Calculated properties

At the r²SCAN+rVV10 level, the reaction GeH2(g) → GeH2* (addition to dangling bonds; the Ge atom bridges the two sites) at two bonded surface atoms (bare Ge and bare Ge) on otherwise H-passivated Si(110) surface (1.25 nm² slab cell) shows a zero-point correction to the reaction energy (from the separated reactants to the product) of 0.15 eV.
At the ωB97X-D3(BJ) level, gaseous TiCpMe3⁻ (doublet, anion of: (cyclopentadienyl)trimethyltitanium) shows a shortest Ti-C distance (center to ligand) of 2.180 Å, a longest Ti-C distance (center to ligand) of 2.519 Å, a smallest C-Ti-C angle of 95 degrees, a largest C-Ti-C angle of 110 degrees, a smallest C-Ti-Cp angle of 113 degrees and a largest C-Ti-Cp angle of 129 degrees.
At the HSE06-D3(BJ)//r²SCAN+rVV10 level, the reaction O-H* + Ru(EtCp)2 → O-Ru(EtCp)* + EtCpH (Ru(EtCp)2 = bis(ethylcyclopentadienyl)ruthenium) at a full inhibitor layer of butanoic acid (bound by nPrCOOH + OH* → C4H7O2* + H2O; 0.7 per nm²) on methylated amorphous SiO2 with 2.8 Si-CH3/nm² and 1.4 OH/nm² (model of SiOCH) (lateral cell area: 1.45 nm²) (remark: not checked against measurements; one patch of a glass that a learned potential made; the slab may have a lower form) shows a transition-state energy (relative to the separated reactants) of 1.87 eV, an activation barrier (from the adsorbed state) of 2.65 eV, a shift of the transition-state energy by the inhibitor (inhibited less uninhibited surface, each at its best site) of 0.63 eV, a reaction energy (from the separated reactants to the adsorbed products) of 1.18 eV and a reaction energy (from the separated reactants to the separated products) of 2.50 eV.
At the r2SCAN level, antipolar orthorhombic (Pbca) Hf0.5Zr0.5O2 with Sc on 6.25% of the cation sites, compensating vacancies on 1.56% of the O sites and uncompensated vacancies on 3.12% of the O sites (stress-free, one quasi-random Hf15Zr15Sc2O61 cell) (remark: not checked against measurements) shows an energy relative to the polar Pca21 phase of -9.6 meV per formula unit.
At the HSE06 level, (O2)_i in a-GaZnO (Ga:Zn = 1:5) (referenced to O2 gas with the Fermi level at the bottom of the conduction band, in the configuration beside a void that for defect charge 0 is triplet O2, one oxygen atom bonded to no metal and the other to zinc at 2.47 Å) (remark: a learned potential made the glass; not checked against measurements, and a related check on crystals missed; without dispersion; one site in one model; includes a lasting rearrangement of the glass) shows a formation energy (charge -2) of -0.85 eV.
At the transition-state theory on ωB97M-V//PBE0-D3(BJ) level, the gas-phase reaction GaI3 + H2O → GaI2(OH) + HI (remark: not checked against measurements; the saddle lies below the separated products; the barrier from the reactants' complex may be much higher) shows a log10 of the rate per molecule in s⁻¹ under 100 Pa of the co-reactant (200 °C) of -3.0, a log10 of the rate per molecule in s⁻¹ under 100 Pa of the co-reactant (300 °C) of -1.9 and a log10 of the rate per molecule in s⁻¹ under 100 Pa of the co-reactant (400 °C) of -1.1.
At the ωB97M-V//ωB97X-D3(BJ) level, ion-pair production in the gas phase (e + MoH(CO)5 → CO⁺ + MoH(CO)4⁻ + e) (remark: not checked against measurements; far from the other functionals) shows a thermochemical threshold energy at 0 K of 12.87 eV.
At the scalar-relativistic Hartree-Fock level, the Kr + Sr system (two neutral atoms in free space) (energies in the center-of-mass system, classical scattering by the repulsive branch of the lowest state identified) (remark: not checked against measurements) shows a momentum-transfer cross section (at 100 eV) of 5.44 Å², a momentum-transfer cross section (at 300 eV) of 3.11 Å², a momentum-transfer cross section (at 1000 eV) of 1.56 Å² and a momentum-transfer cross section (at 3000 eV) of 0.814 Å².
At the r²SCAN+rVV10//rev-vdW-DF2 level, bond cleavage in Ta(NH3)Br3* yielding Ta(NH3)Br2* + Br* on ε-TaN(10-11) terminated by N atoms (remark: this method puts whole depositions too far uphill) shows a reaction energy (each species adsorbed separately) of -0.49 eV.
At the detailed balance with unit sticking on r²SCAN+rVV10//rev-vdW-DF2 level, AlHF2 on the (111) surface of iridium (remark: the same calculation in rev-vdW-DF2 missed its lab check on binding energies; a bond is so stretched that an adsorbate may be little more than its pieces) shows a log10 of the desorption rate constant in s⁻¹ (200 °C) of -15.8, a log10 of the desorption rate constant in s⁻¹ (300 °C) of -10.2 and a log10 of the desorption rate constant in s⁻¹ (400 °C) of -6.3.
At the HSE06 on r²SCAN+rVV10 geometries level, a 3-layer stack of BN in Ab Ca Ac stacking (sites lettered from the bottom, anions in capitals) (remark: not checked against measurements) shows a valence band maximum relative to the vacuum above (at 0.95 of the way from Γ to K) of -6.624 eV, a share of the valence band maximum on layer 1 from the bottom of 2 %, a share of the valence band maximum on layer 2 from the bottom of 40 %, a share of the valence band maximum on layer 3 from the bottom of 58 %, a conduction band minimum relative to the vacuum above (at M) of -0.925 eV and a share of the conduction band minimum on layer 1 from the bottom of 28 %.
At the transition-state theory on rev-vdW-DF2//r²SCAN+rVV10 level, HfCl4 adsorbed on a full inhibitor layer of aniline (bound by aniline + OH* → C6H6N* + H2O; 2.7 per nm²), less one molecule per cell, on amorphous TiO2 surface with an OH density of 4.1 nm⁻² (lateral cell area: 1.46 nm²) (remark: not checked against measurements; one patch of a glass that a learned potential made; with estimated vibrations) shows a Arrhenius activation energy of molecular desorption (250 °C) of 2.06 eV, a log10 of the rate constant of molecular desorption in s⁻¹ (150 °C) of -6.7, a log10 of the rate constant of molecular desorption in s⁻¹ (250 °C) of -2.0 and a log10 of the rate constant of molecular desorption in s⁻¹ (350 °C) of 1.1.
At the PBEsol level, Sb_5/GaN(10-10) (clean surface) (lowest total energy among the structures sampled, no cluster-surface reaction) (remark: the same calculation in r2SCAN+rVV10 missed its lab check; a larger cell may hold a lower, longer shape) shows a binding energy per atom against isolated adatoms (positive if bound) of 1.11 eV, an energy to detach one atom as an isolated adatom of 1.22 eV, a binding energy per atom against free atoms (positive if bound) of 3.53 eV and an energy to split into adsorbed clusters of 3 and 2 atoms of 1.45 eV.
According to PBEsol, the (11-21)[1-100] symmetric tilt grain boundary in AlB2-type TiB2 (remark: not checked against measurements) has a work of separation of 5.87 J/m².
At the HSE06 on r²SCAN geometries level, an O atom (bonded to 1 In and 2 Ga; to 1 In, 1 Ga and 1 Zn without the defect; 2.82 Å from the defect) at interstitial H (charge -1; as H on metal; nearest metals Zn at 1.7 Å, In at 2.1 Å, Zn at 2.9 Å, Ga at 3.0 Å and In at 3.2 Å) in amorphous InGaZnO4 (remark: such values missed their lab check; a learned potential made the glass; usually not the lowest form at this charge; includes a lasting rearrangement of the glass) shows a quadrupole coupling C_Q of ¹⁷O of 4.45 MHz.
At the r²SCAN+rVV10 level, the reaction Ga* + 3 F* + 3 Al(CH3)3(g) → Ga vacancy + Ga(CH3)3(g) + 3 AlF(CH3)2(g) at a top Ga atom (originally bonded to 5 F) on fivefold-coordinated site on GaF3(01-12) (lateral cell area of 2.01 nm²) (remark: this method missed its lab check on which materials etch) shows an overall reaction energy per atom removed of 1.28 eV.